compound & case & method & remark & infrared intensity gained (per cell, as that of one line of the same height) [km/mol] \\
\hline
low-cristobalite SiO$_2$(101) (single-silanol coverage: 4.9 nm⁻²) & gain peak (mostly the O-H stretch of hydrogen-bonded OH bonded to Ru and Si) in the infrared difference spectrum (after less before, reacting groups only, field normal to the surface, 20 cm-1 line width) of the step O-Ru(C5H5)(CO)2* + H2O → O-Ru(OH)(CO)2* + CpH (earlier: RuCpEt(CO)2 binds at O-H and loses Et as C2H6), 1.6 nm² surface cell & r2SCAN+rVV10 & not checked against measurements; the product may have lower forms & 53 \\